crystal & case & theory & mean bond length d_C–Si from the defect C to its 3 nearest Si atoms (64-atom host supercell, 1×1×1 k-mesh) [Å] \\
\hline
c-silicon & substitutional tellurium adjacent to substitutional carbon (Te_Si–C_Si), trigonal C_3v center, charge q = 0 & PBEsol at r²SCAN's lattice & 1.887 \\